Simulation summary

## α-cristobalite SiO2(101) with 4.9 single silanols per nm², reaction O-GeCl3* + NH3 → O-GeCl2(NH2)* + HCl (co-reactant's ligand exchange; following O-H* + GeCl4 → O-GeCl3* + HCl; the grafted Ge is bonded to one O of the surface), 1.63 nm² cell
transition-state theory on HSE06-D3(BJ)//r²SCAN+rVV10 with a CCSD(T) cluster correction results
remark: r2SCAN+rVV10 missed its lab check on barriers; the products lie above the transition state
log10 of the first-order rate constant in s⁻¹ for barrier crossing from the adsorbed state at 300 °C: 6.8
log10 of the first-order rate constant in s⁻¹ for barrier crossing from the adsorbed state at 400 °C: 7.6